Computed values

The Zn(Si)-Fe(i) complex in diamond cubic elemental silicon (Fd-3m, #227) (charge 0, spin 2, about Cs symmetry, nucleus: Fe with 1 Zn at 2.41 Å and 9 Si at 2.48 to 2.91 Å, part of the defect and with the most spin) was studied in HSE06 (remark: transition-metal guests' couplings missed their lab check; the orbital term is left out, and may be large), where its ⁵⁷Fe hyperfine principal value of smallest magnitude equals -6.58 MHz, its ⁵⁷Fe hyperfine principal value of intermediate magnitude equals -10.9 MHz, its principal ⁵⁷Fe hyperfine coupling constant of largest magnitude equals -17.9 MHz and its core-polarization contribution to the ⁵⁷Fe isotropic hyperfine coupling constant equals -25.9 MHz.